When rhombohedral CdGa2I6 (space group R3, #146) is calculated with HSE06 hybrid DFT, the theoretical band gap is 2.52 eV.

When La2MgIr4Ga3 (space group P-4m2) is calculated with r2SCAN meta-GGA, the nearest neighbours (Ir–Ga) is 2.48 Å, the nearest neighbours (Mg–Ir) is 2.60 Å and the nearest neighbours (La–Ga) is 3.26 Å.